Simulation summary

Formula	Symmetry	System	Method	Remark	Critical defect density nc for a 10% loss of lattice thermal conductivity (LTC) at room temperature [per cm³]	Critical defect density nc for a 50% loss of lattice thermal conductivity (LTC) at room temperature [per cm³]
4H-CSi	P63mc	vanadium substituting for C, 4H polytype, quasi-cubic (k) C site, neutral, 3 unpaired electrons, V relaxed off the site, like an interstitial beside a vacancy, averaged over directions	PBEsol (partly with r2SCAN force constants) + T-matrix and Boltzmann transport	the same calculation in r2SCAN missed its lab check; leaves out scattering by the defect's spin or reorientation; from a small supercell, whose images affect the defect strongly	2.2e+18	3.9e+19